orthorhombic Al₈Cu₃Ti (C222), at 12 gigapascals
functional: TM
density of states within about 0.4 eV of the Fermi level: 0.373 states/eV per atom

monoclinic Ga₂NiS₄ (C2/m), (001) biaxial strain, ε∥ = -4.5%, ε⊥ = 0
functional: rev-vdW-DF2
density of states within about 0.4 eV of the Fermi level: 0.292 states/eV per atom
largest spin moment on one atom: 0.863 μB
energy relative to the unstrained cell: 41.36 meV/atom
mean in-plane stress, positive in tension: -8.101 GPa

orthorhombic InAlGa₂Mn₂ (Amm2)
functional: DFT-HSE06
density of states within about 0.4 eV of the Fermi level: 0.323 states/eV per atom
spin polarisation near the Fermi level: -7.06 %
largest spin moment on one atom: 3.374 μB

HfAuMn (I4mm)
functional: DFT-PBEsol
remark: not the ground state
density of states within about 0.4 eV of the Fermi level: 0.785 states/eV per atom
shear modulus (Hill average): 56.93 GPa
Young's modulus (Hill average): 151.3 GPa
highest zone-centre vibration of the computed cell: 206.9 cm⁻¹
largest spin moment on one atom: 3.194 μB
Poisson's ratio (Hill average): 0.329

Hf3C2Sb (P63/mmc)
functional: DFT-PBEsol
density of states within about 0.4 eV of the Fermi level: 0.327 states/eV per atom

monoclinic Sn₃HfS₄Se₂Te₂ (Cm), (001) biaxial strain, ε∥ = -2.4%, ε⊥ = 0
functional: r2SCAN+D3(BJ)
density of states within about 0.4 eV of the Fermi level: 0.196 states/eV per atom
energy relative to the unstrained cell: 7.518 meV/atom
mean in-plane stress, positive in tension: -1.974 GPa

cubic NbSe₂ (Pa3̄)
functional: r2SCAN+D3(BJ)
density of states within about 0.4 eV of the Fermi level: 1.046 states/eV per atom
shear modulus (Hill average): 34.87 GPa
Young's modulus (Hill average): 94.55 GPa
energy relative to the trigonal prismatic (2H) structure: 434.2 meV/atom
Poisson's ratio (Hill average): 0.356
longitudinal speed of sound in a polycrystal: 4.901 km/s

monoclinic ZrSeTe (C2/m)
functional: r2SCAN+D3(BJ)
density of states within about 0.4 eV of the Fermi level: 0.149 states/eV per atom

W10O29 (P2/m), +3.6% shear strain between [001] and [010]
functional: DFT-r2SCAN
density of states within about 0.4 eV of the Fermi level: 0.111 states/eV per atom
shear stress: 2.241 GPa

MgHg2Hf3Ti3Ag3 (Cmm2)
functional: optPBE-vdW
density of states within about 0.4 eV of the Fermi level: 0.671 states/eV per atom

monoclinic Au₅Mo (P2/m), (001)-plane biaxial strain: +1.6%
functional: DFT-PBEsol
density of states within about 0.4 eV of the Fermi level: 0.767 states/eV per atom
largest spin moment on one atom: 1.341 μB
energy relative to the unstrained cell: 1.840 meV/atom
mean in-plane stress, positive in tension: 1.192 GPa

rhombohedral SnZrHfTe₆ (R3̄)
functional: rev-vdW-DF2
density of states within about 0.4 eV of the Fermi level: 0.481 states/eV per atom

tetragonal In₅Ni (I4/mcm), (001)-plane biaxial strain: +0.75%
functional: N12
density of states within about 0.4 eV of the Fermi level: 0.373 states/eV per atom

tetragonal AuZnNi₈Lu₂ (P4̄m2), same cell size and shape as Sc₂Ni₈ZnAu
functional: DFT-r2SCAN
density of states within about 0.4 eV of the Fermi level: 0.791 states/eV per atom

tetragonal Pt₄CoGe₃ (I4/mmm)
functional: DFT-HSE06
density of states within about 0.4 eV of the Fermi level: 0.313 states/eV per atom
largest spin moment on one atom: 2.219 μB

orthorhombic V₅B₆ (Cmmm), (001)-plane biaxial strain: +2.4%
functional: DFT (LDA)
density of states within about 0.4 eV of the Fermi level: 0.400 states/eV per atom

hexagonal W₃TaSe₈ (P6̄m2), (0001)-plane biaxial strain: -0.8%
functional: DFT (LDA)
density of states within about 0.4 eV of the Fermi level: 0.220 states/eV per atom

rhombohedral RuFeSr₃O₈ (R3m)
functional: MS0
density of states within about 0.4 eV of the Fermi level: 0.290 states/eV per atom
spin polarisation near the Fermi level: -19.94 %
largest spin moment on one atom: 2.794 μB

orthorhombic Mo₁₃Nb₃ (Amm2), (001)-plane biaxial strain: -1.6%
functional: DFT-HSE06
density of states within about 0.4 eV of the Fermi level: 0.421 states/eV per atom
energy relative to the unstrained cell: 11.18 meV/atom
mean in-plane stress, positive in tension: -7.623 GPa

orthorhombic ReWZr₂S₈ (Pmm2)
functional: TPSS
density of states within about 0.4 eV of the Fermi level: 0.407 states/eV per atom

IrNi3Cu6Al2 (P3m1)
functional: r2SCAN+rVV10
density of states within about 0.4 eV of the Fermi level: 0.485 states/eV per atom

Pb3Au2Zn2P4 (P-3m1)
functional: TM
density of states within about 0.4 eV of the Fermi level: 0.175 states/eV per atom

tetragonal Cu₂Ag₂O₃ (I4₁/amd), at 6 gigapascals
functional: DFT-r2SCAN
remark: doubtful
density of states within about 0.4 eV of the Fermi level: 0.134 states/eV per atom
largest spin moment on one atom: 0.608 μB

orthorhombic RhMo (Pmma)
functional: SOGGA
density of states within about 0.4 eV of the Fermi level: 0.672 states/eV per atom

monoclinic Y₆As₅S (C2/m), (001) biaxial strain, ε∥ = +3%, ε⊥ = 0
functional: DFT (LDA)
density of states within about 0.4 eV of the Fermi level: 0.186 states/eV per atom

rhombohedral Pd₄MgO₈ (R3̄m), shear strain of +1.2% between the [112̄0] and [11̄00] directions
functional: DFT (LDA)
remark: doubtful: the cells may differ in a second way, such as a distortion that only some of them made, so their differences needn't come from the stated change
density of states within about 0.4 eV of the Fermi level: 0.539 states/eV per atom

trigonal Mn₈CrW₃ (P3m1)
functional: DFT-PBEsol
density of states within about 0.4 eV of the Fermi level: 1.303 states/eV per atom

tetragonal RhNiMnTa (I4̄m2), same cell size and shape as TaMnIrRh
functional: DFT-PBEsol
density of states within about 0.4 eV of the Fermi level: 0.876 states/eV per atom
shear modulus (Hill average): 67.48 GPa
Young's modulus (Hill average): 175.4 GPa
largest spin moment on one atom: 3.027 μB
Poisson's ratio (Hill average): 0.299
longitudinal speed of sound in a polycrystal: 4.499 km/s

trigonal Ge₄Si₅C₃ (P3m1), (0001)-plane biaxial strain: +1.6%
functional: GFN1-xTB (tight binding)
density of states within about 0.4 eV of the Fermi level: 0.128 states/eV per atom
energy relative to the unstrained cell: 4.860 meV/atom
mean in-plane stress, positive in tension: 2.813 GPa

tetragonal HfGd₃O (P4̄m2)
functional: PBEsol+U
density of states within about 0.4 eV of the Fermi level: 0.904 states/eV per atom
largest spin moment on one atom: 6.989 μB

Sc4Hf2TlIn (P4/mmm), +1.5% biaxial strain in the (001) plane
functional: HSE12s
density of states within about 0.4 eV of the Fermi level: 0.814 states/eV per atom
energy relative to the unstrained cell: 1.684 meV/atom
mean in-plane stress, positive in tension: 0.857 GPa

ZrTa3Pt2Ge4 (P-1)
functional: r2SCAN+D3(BJ)-ATM
density of states within about 0.4 eV of the Fermi level: 0.346 states/eV per atom